Computed values

formula, case, theory, remark, result
Mo(CH2CHCH2)4* → Mo(CH2CHCH2)3(CH2CHCH)* + H* on Mo(110) already carrying 9.1 × 10¹⁴ NH/cm², 1.75 nm² cell, RPBE//rev-vdW-DF2, "the layer rearranges into a higher form than its reference, and a lower one may exist; the layer has a lower arrangement that the search missed; a lower path may have been missed; the reactant is unbound in this method, so this means little", Ea from the adsorbed reactant 0.99 eV
a-In2O3, "In atom (bonded to 5 O; 3.72 Å from the defect) at an O vacancy (charge +2; the missing O was bonded to 3 In; nearest metals In at 2.0 Å, In at 2.1 Å, In at 2.2 Å, In at 3.4 Å and In at 3.6 Å)", HSE06 on r²SCAN geometries, "such values missed their lab check, which had only other elements; a learned potential made the glass", ¹¹⁵In nuclear quadrupole coupling constant (C_Q) -118 MHz
V_W in the near-interface region of amorphous HfO2 on a WSe2 monolayer, "3.2 Å into the monolayer WSe2 from interface 2, at a site bonded to 6 Se", TASK, one site in one model; the carrier is trapped on other atoms nearby; a broken-symmetry spin state; the same calculation in HSE06 missed its lab check, ε(-1/-2) − E_VBM (monolayer WSe2) 0.77 eV
MgO, "nitrogen replacing oxygen (N_O), net spin 1 μB at charge +2 and 2 μB at charge +1", HISS + one-dimensional multiphonon theory with HSE06 coupling, "one charge is never the lowest (negative U); a lower electronic state was found; one vibration describes it poorly; the carrier moves to other atoms on the way, and a lower barrier may exist; other routes probably dominate; such values missed their lab check badly, and real capture can be far faster", "σn (direct multiphonon, 300 K, q = +2) 2e-15 cm²"
the intermediate in the aqueous cleavage of the Ge-Ge bond of Ge(GeH3)2(OH)-GeH3 (a cluster model of germanium) by water (helped by H3PO4), "3 further explicit waters, etchant at 1 mol/L, direct path with no adduct; at this point: with the bond broken and a new group on the center", B3LYP-D4/C-PCM, -, Ge–Ge(leaving group) distance 4.245 angstrom
rutile GeO2(110) covered by 5.6 terminal F and 5.6 bridging F atoms per nm², "etch step *GeF + *O + HF(g) + HF(g) → *GeF-F + *O-H + HF(g) (HF splitting its H-F bond over GeF and O, with a second HF as the proton's relay), 1.07 nm² cell", r²SCAN+rVV10, not checked against measurements; other bonds change too; sensitive to the slab's thickness, forward barrier from the adsorbed state 2.45 eV; energy of the transition state with respect to the infinitely separated reactants 1.64 eV; reverse barrier height measured from the adsorbed product state 0.71 eV
reaction AlH3(N(CH3)3)* → AlH3* + N(CH3)3* on Al/Ni-terminated NiAl(110) precovered with 3.0 (EtCp) per nm², 1.64 nm² cell, r²SCAN+rVV10//rev-vdW-DF2, "the same calculation in rev-vdW-DF2 missed its lab check on clean surfaces' barriers; the layer rearranges into a higher form than its reference, and a lower one may exist; only an estimate, as no saddle converged; the clean surface's cell may differ in width; the clean surface's value is doubtful", difference in gas-referenced transition-state energy between the covered and clean surfaces (covered − clean) 0.56 eV
substitutional Mg at the Zr site 1.1 Å below the Si-terminated ZrSi2(021) surface, axes c < a < b, rev-vdW-DF2, this method missed its lab check on pure metals, "substitution energy of Mg for Zr relative to bulk Mg and bulk Zr 2.10 eV; E_seg (vs. equivalent site 4.6 Å deep, negative when this site is preferred) -0.93 eV"
hydroxylated anatase TiO2(001) surface with a terminal OH density of 4.7 nm⁻², "reaction OH* + AcOH → OAc* + H2O (surface group's replacement), 1.28 nm² cell", r²SCAN+rVV10, not checked against measurements; a higher saddle may lie on the way; the saddle covers only a later part of the step, Ea (relative to the adsorbed state) 0.31 eV; ETS − E(separated reactants) -0.67 eV; effective energy barrier including the desorption step (largest climb from any state to any later state) 0.90 eV
interstitial oxygen near the interface between amorphous HfO2 and the underlying amorphous In2O3, "1.7 Å into the amorphous HfO2 from interface 2, bonded to 2 In + 1 O at charge +2, bonded to 2 Hf + 1 In at charge -2", HISS, one site in one model; includes a wider rearrangement of the stack; the defect moves or rebonds away from this site; not converged with the cell's size; the same calculation in HSE06 missed its lab check, (0/-2) charge transition level above the VBM of amorphous In2O3 1.98 eV
beta-Si3N4, "phosphorus-phosphorus pair (P_Si–P_Si), net spin 0 μB at charge +2 and 1 μB at charge +1", HSE, one charge is never the lowest (negative U); the pair isn't bound at some charges, configuration coordinate displacement ΔQ for the +2/+1 transition 2.37 amu^½ Å; largest shift in atomic position between the relaxed +2 and +1 charge states 0.30 angstrom
aqueous cleavage of the Si-O bond of Si((CH2)3NH2)(OH)2-OSiH3 (a cluster model of a low-k film or a silane's monolayer) by water (helped by H3PO4), "3 further explicit waters, etchant at 1 mol/L, associative path", ωB97M-V/SMD//B3LYP-D4, this method missed its lab check, Gibbs free energy barrier at 25 °C (largest rise from the reactants or any preceding minimum) 65.6 kJ/mol; common logarithm of the transition-state theory (TST) rate per bond per second in 1 molar etchant at 25 °C 1.3; log_10 of the per-bond second-order Eyring rate constant (M⁻¹ s⁻¹) at 25 °C in the dilute limit 5.9